DFT results

FeMn₃Al₄ (space group P4/mmm)
functional: r2SCAN+SOC
average DOS within approximately ±0.2 eV of the Fermi level: 0.614 states/eV per atom
largest on-site spin moment: 2.916 μ_B
largest absolute orbital contribution to an atom's magnetic moment: 0.016 μ_B